When AlPtV(10$\bar{1}$3) surface (P6$_3$/mmc, No. 194) is calculated with r²SCAN, the surface energy is 1.74 J/m2.

We ran r²SCAN on WV$_4$Ti(211) surface (F$\bar{4}$3m, No. 216) and found that its surface energy is 2.84 J/m2.

When the (100) surface of LaOS (Cmce) is calculated with r²SCAN (remark: may be polar), the surface energy is 1.78 J/m2.

When pyrite-type GeN$_2$(320) surface is calculated with r²SCAN (remark: may be polar), the surface energy is 2.60 J/m2.

When NbTa$_4$B$_6$(131) surface (Cmmm, No. 65) is calculated with r²SCAN, the surface energy is 2.97 J/m2.

When In$_4$S(121) surface (I4/m, No. 87) is calculated with r²SCAN+rVV10, the surface energy is 0.34 J/m2.

We ran r²SCAN on the (101) surface of Sr2CuTeO6 (I4/m) and found that its surface energy is 1.02 J/m2.

When HfCa$_2$O$_4$(130) surface (Pbam, No. 55) is calculated with r²SCAN, the surface energy is 1.31 J/m2.

We ran r²SCAN on Sc$_3$O$_2$N(001) surface (Immm, No. 71) and found that its surface energy is 1.73 J/m2.

We ran r²SCAN on Mn$_2$VB$_4$(001) surface (Immm, No. 71) and found that its surface energy is 2.39 J/m2.

We ran r²SCAN+U on NiZn$_2$SeO$_6$(11$\bar{2}$6) surface (R3, No. 146) (remark: may be polar) and found that its surface energy is 1.16 J/m2.

We ran r²SCAN on SnRhBa(101) surface (Pnma, No. 62) and found that its surface energy is 0.41 J/m2.

We ran r²SCAN on Ni$_6$WV(113) surface (P4/mmm, No. 123) and found that its surface energy is 2.78 J/m2.

We ran r²SCAN on GaFe$_4$Mn(10$\bar{1}$2) surface (P3m1, No. 156) and found that its surface energy is 1.98 J/m2.

When InAgSiS$_4$(100) surface (I$\bar{4}$, No. 82) is calculated with r²SCAN+rVV10, the surface energy is 0.57 J/m2.

When thorium orthogermanate(100) surface (I4$_1$/amd, No. 141) is calculated with r²SCAN, the surface energy is 0.86 J/m2.